Simulation summary

We ran LAK on r²SCAN geometries on an O atom (bonded to 1 Ga and 3 Zn; 3.72 Å from the defect) at interstitial H (charge -1; as a hydroxyl; nearest metals Zn at 2.6 Å, Ga at 2.7 Å, In at 2.7 Å, Zn at 2.8 Å and Ga at 2.8 Å) in InGaZnO4 with an amorphous structure (remark: such values missed their lab check; a learned potential made the glass; metals trap two of the electrons, and in HSE06 such forms are almost never as stable as charge +1) and found that its ¹⁷O quadrupole coupling constant (C_Q) is -3.17 MHz.